Computed values

At the r²SCAN+rVV10 level, ordered Zr$_{0.5}$Ti$_{0.5}$Se$_{1.75}$S$_{0.25}$ [Cm] (remark: doubtful: the cell and its end members may not have kept one structure) shows a mixing energy relative to ZrTiS$_{4}$ and ZrTiSe$_{4}$ in the P2/m structure of 2.265 meV/atom.
According to r²SCAN+rVV10, ordered Zr$_{0.5}$Ti$_{0.5}$SeS [P2/m] (remark: doubtful: the cell and its end members may not have kept one structure) has a mixing energy relative to ZrTiS$_{4}$ and ZrTiSe$_{4}$ in the P2/m structure of 11.73 meV/atom.